Computed values

Formula  Case  Theory  Remark  ⁶⁷Zn NQCC (C_Q) [MHz]
InGaZnO4 quenched into the amorphous state at 3 K ps⁻¹  Zn atom (bonded to 4 O at 1.89 to 2.07 Å), quenched structure 2, no defects  LAK on r²SCAN geometries  such values missed their lab check; a learned potential made the glass  -23.0